DFT results

* Ba1 Ca6 (space group No. 148): DFT-PBEsol atomic volume 42.4 Å3/atom
* In2 Pt1 (space group No. 140): AM05 theoretical electronic band gap 0.00 eV
* Ca4 Cl6 O1 (space group No. 186), substitutional nitrogen on the oxygen site (N_O), 1 in every 4 substituted: r²SCAN+D3(BJ) substitution energy 6.23 eV
* Co2 Ir1 Ni1 (space group No. 119), neutral iridium vacancy (V_Ir), 32-atom supercell: DFT-PBEsol DOS within ~0.4 eV of EF 1.454 states/eV per atom, spin polarization near the Fermi level -20.59 %, net spin magnetization integrated over the cell 32.22 μB, largest on-site spin moment 1.649 μB
* Pd1 Pt2 Sr6 (space group No. 162), (11-20) surface, 11.0 Å slab: DFT (r2SCAN) theoretical electronic band gap 0.00 eV
* Br1 Li1 O2 Po1 (space group No. 11), (010) surface, 8.2 Å slab: DFT-PBEsol E_vac − E_VBM 6.41 eV
* Cd5 S1 Te6 Zn2 (space group No. 1), neutral antisite sulfur on the tellurium sublattice (S_Te) (site 1 of 6), 28-atom supercell: GW (G0W0@r²SCAN) theoretical max. energy gap near EF 1.423 eV, theoretical energy separation between the highest filled and lowest empty states 1.423 eV
* Ga2 In1 P2 Sb1 (space group No. 44), (010) surface, 8.2 Å slab: hybrid DFT (HSE06) theoretical electronic band gap 0.85 eV
* Se6 Sn2 Te1 (space group No. 12), two-dimensional (2D) nanosheet, 1 ML: r²SCAN+D3(BJ) electron affinity 5.03 eV
* S8 Sn3 Ti1 (space group No. 156), substitutional nitrogen on the sulfur site (N_S) (site 6 of 8), 1 in every 24 substituted: r²SCAN+D3(BJ)-ATM net spin magnetization integrated over the cell 1 μB, largest on-site spin moment 0.745 μB
* Al2 Ru3 Ti1 (space group No. 123), (110) surface, 8.5 Å slab: hybrid DFT (HSE06) (remark: doubtful: it includes the strain energy of another functional's geometry) surface energy γ 2.62 J m⁻²
* beta-YF3-type GdF3, (100) surface, 9.8 Å slab: hybrid DFT (HSE06) E_vac − E_VBM 8.94 eV